First-principles data

MnFe2F8 (I-42m) was studied in r²SCAN+U, where its mean Bader charge (Mn) equals 1.72 e, its mean Bader charge (Fe) equals 2.15 e and its mean Bader charge (F) equals -0.75 e.
Within r2SCAN meta-GGA, Ir2Nb2SiSn (#6) is found to have a mean Bader charge (Nb) of 1.46 e, a mean Bader charge (Ir) of -1.77 e, a mean Bader charge (Sn) of 0.32 e and a mean Bader charge (Si) of 0.30 e.
Bi2Ge2Y5 (#64) was studied in r²SCAN+rVV10, where its mean Bader charge (Y) equals 1.57 e, its mean Bader charge (Ge) equals -2.13 e and its mean Bader charge (Bi) equals -1.79 e.
Within r2SCAN meta-GGA, GeLi4O6Si (#5) is found to have a mean Bader charge (Li) of 0.90 e, a mean Bader charge (Ge) of 2.51 e, a mean Bader charge (Si) of 3.31 e and a mean Bader charge (O) of -1.57 e.
Fe5Ge3 (#63) was studied in r2SCAN meta-GGA, where its mean Bader charge (Fe) equals 0.24 e and its mean Bader charge (Ge) equals -0.40 e.
Co2In9 (#14) was studied in r2SCAN meta-GGA, where its mean Bader charge (Co) equals -0.48 e and its mean Bader charge (In) equals 0.11 e.
Within r2SCAN meta-GGA, CuRhSnZr (#216) is found to have a mean Bader charge (Zr) of 1.56 e, a mean Bader charge (Rh) of -1.29 e, a mean Bader charge (Cu) of -0.28 e and a mean Bader charge (Sn) of 0.01 e.
Cs2InBi2 (C2/m) was studied in r²SCAN+rVV10, where its mean Bader charge (Cs) equals 0.67 e, its mean Bader charge (In) equals 0.19 e and its mean Bader charge (Bi) equals -0.76 e.
Ag9Au2Zn (#123) was studied in r2SCAN meta-GGA, where its mean Bader charge (Ag) equals 0.04 e, its mean Bader charge (Au) equals -0.37 e and its mean Bader charge (Zn) equals 0.34 e.
NiCr2V3(PO4)6 (P1) was studied in r²SCAN+U, where its mean Bader charge (Ni) equals 1.46 e, its mean Bader charge (Cr) equals 1.99 e, its mean Bader charge (V) equals 2.14 e, its mean Bader charge (P) equals 3.90 e and its mean Bader charge (O) equals -1.47 e.
Within r2SCAN meta-GGA, AgNb5 (#65) is found to have a mean Bader charge (Nb) of 0.20 e and a mean Bader charge (Ag) of -1.02 e.
FeHf3N (#63) was studied in r2SCAN meta-GGA, where its mean Bader charge (Hf) equals 1.32 e, its mean Bader charge (Fe) equals -2.02 e and its mean Bader charge (N) equals -1.95 e.
C4Mn3O12Tl (#155) was studied in r²SCAN+U, where its mean Bader charge (Tl) equals 1.18 e, its mean Bader charge (Mn) equals 1.65 e, its mean Bader charge (C) equals 2.37 e and its mean Bader charge (O) equals -1.30 e.
C22H20Ag2F6N4O6S2 (#2) was studied in r²SCAN+rVV10, where its mean Bader charge (Ag) equals 0.68 e, its mean Bader charge (C) equals 0.33 e, its mean Bader charge (O) equals -1.39 e, its mean Bader charge (N) equals -1.17 e, its mean Bader charge (H) equals 0.07 e and its mean Bader charge (S) equals 3.50 e.
Within r2SCAN meta-GGA, Ga5Pd2Sc5 (#71) is found to have a mean Bader charge (Sc) of 1.48 e, a mean Bader charge (Pd) of -1.40 e and a mean Bader charge (Ga) of -0.92 e.
As4Ni2Pd2Ti2Zr (#6) was studied in r2SCAN meta-GGA, where its mean Bader charge (Zr) equals 1.69 e, its mean Bader charge (Ti) equals 1.44 e, its mean Bader charge (Ni) equals -0.13 e, its mean Bader charge (Pd) equals -0.51 e and its mean Bader charge (As) equals -0.82 e.